Calculated properties

Compound  Symmetry  Theory  Result
LaY3Co2  C2/m  r2SCAN  number of electrons in occupied 3d states per Co atom 7.9; occupied Co 3d band centre relative to E$_{F}$ -1.97 eV
BaCu$_{2}$As$_{2}$  P4/nmm  r2SCAN  wavelength of the dip in reflectivity 580 nm; R at the reflectance dip 25 %